compound & symmetry & system & method & result \\
\hline
rhombohedral In7 K1 S14 Tl6 & R-3, rhombohedral & - & DFT-r2SCAN & bulk modulus 53 GPa \\
Sr4Ta3VO12 & C2/m & - & DFT-r2SCAN & magnetic moment 0.10 μB/atom \\
GdCuO3 & Pbcm & - & DFT-r2SCAN & ρ 7.14 g/cm3; energy relative to competing phases 5 meV per atom; cohesion energy 5.52 eV/atom \\
rhombohedral In2 Ni3 S2 & R-3m, rhombohedral & spin-orbit: if heavy & DFT-r2SCAN & ρ_ph(300 K) along the best-conducting direction (r2SCAN, SOC-corrected where applicable) 20.24 micro-ohm cm; ratio of worst-direction to best-direction resistivity in r2SCAN, after any SOC correction 2.27; phonon-limited resistivity at 77 K from the Ziman formula (r2SCAN, including any spin-orbit correction) 3.69 micro-ohm cm; r2SCAN phonon-limited temperature coefficient of resistivity α at 300 K with any correction for spin-orbit coupling 0.378 % per K; τ_Drude (300 K, r2SCAN, SOC-corrected where applicable) 18.6 fs; unscreened plasma frequency ω_p from the r²SCAN functional 3.25 eV \\
orthorhombic Bi1 Hg4 Ra8 Sn3 & Pmm2, orthorhombic & - & DFT-r2SCAN & bulk modulus 24 GPa \\
trigonal C1 Ga1 N1 Si1 & P3m1, trigonal & - & G0W0 from r²SCAN (with r²SCAN's spin-orbit coupling added) & calculated direct bandgap E_g,dir (G0W0 with SOC) 4.39 eV; smallest vertical gap minus band gap by single-shot GW including spin-orbit effects 0.00 eV \\
orthorhombic Mg1 S4 V2 & Pnnm, orthorhombic & - & DFT-r2SCAN & magnetic moment 0.00 μB/atom \\
AlSi2C4P & I-42m & temperature: 300, grain: 20 & DFT-r2SCAN & c-axis lattice thermal conductivity at 300 K from the Boltzmann transport equation with r2SCAN 281.14 W m⁻¹ K⁻¹ \\
zinc-blende beryllium telluride & - & temperature: 300 & Boltzmann equation in r²SCAN & average lattice thermal conductivity at 300 K (r2SCAN) 77.7 W m⁻¹ K⁻¹; lowest directional κ_L at 300 K (r2SCAN, phonon BTE) 77.73 W m⁻¹ K⁻¹; lattice thermal conductivity anisotropy ratio κ_max/κ_min at 300 K (BTE, r2SCAN) 1.00; average phonon linewidth-to-frequency ratio at 300 K from the Boltzmann transport equation with r2SCAN 0.23 %; fraction of the phonon thermal conductivity carried by interband tunneling at 300 K (r2SCAN BTE) 0.22 % \\
CaCu4P2 & P42/mnm & - & DFT-r2SCAN & rms Fermi velocity 5.52 10⁵ m/s; intraband plasma frequency for a-axis polarisation 2.45 eV; unscreened plasma frequency along b 2.45 eV; intraband plasma frequency for c-axis polarisation 3.93 eV \\
hexagonal B2 Rh3 Sr1 & P6/mmm, hexagonal & - & DFT-r2SCAN & cell volume per atom 13.5 Å³ per atom \\
Cu2OF2 & C2/c & - & DFT-HSE06 & calculated electronic band gap 3.84 eV \\